Calculated properties

| crystal | case | functional | remark | thermodynamically stable charge state for EF at the Si0.75Ge0.25 valence band maximum [e] | most stable defect charge when the Fermi energy is at the bottom of the Si0.75Ge0.25 conduction band [e] |
|---|---|---|---|---|---|
| hydrogen interstitial (H_i) in the vicinity of the interface between HfO2/SiO2 and Si0.75Ge0.25(001) coherently strained to silicon | 1.0 Å into the Si0.75Ge0.25 from interface 1, the upper (001) face of Si0.75Ge0.25 against SiO2, bonded to 2 Si at charge +1, bonded to 1 Si at charge -1 | DFT-HSE06 | one site in one model; shallow levels aren't counted; probably a metastable form; its depth differs with its charge | 1 | -1 |
| near-interface Si dangling bond with one O and two Si back-bonds at SiO2-covered Si0.75Ge0.25(001) strained to Si | 0.8 Å into the Si0.75Ge0.25 from interface 2 | DFT-HSE06 | one site in one model; shallow levels aren't counted | 1 | 0.00 |
| interstitial H near the interface of pseudomorphic Si0.75Ge0.25 on Si(001) | 1.3 Å into the Si0.75Ge0.25 from interface 1, bonded to 2 Si at charge +1, bonded to 1 Si at charge -1 | DFT-HSE06 | one site in one model; shallow levels aren't counted; its depth differs with its charge | 1 | -1 |